crystal & symmetry & system & theory & formation energy [eV] \\
\hline
CaMg₂Rh intermetallic & Pnma, No. 62 & neutral Mg-on-Ca antisite defect, pure-element reservoirs, 32-atom supercell & DFT (r2SCAN) & 0.45 \\